First-principles data

compound	symmetry	theory	energy of mixing from V2Se5 and Ta2Se5 in the Pmmn structure [meV/atom]
Ta3VSe10	Pm	HSE06+D3	3.742